First-principles data

Within r²SCAN+rVV10, monoclinic Hg3Cs2Br8 (space group C2/m) is found to have a conduction-band effective mass at 30° from [101] of 0.56 m0, an electron effective mass along b of 0.64 m0 and a conduction-band effective mass at 21° from [10−1] of 0.72 m0.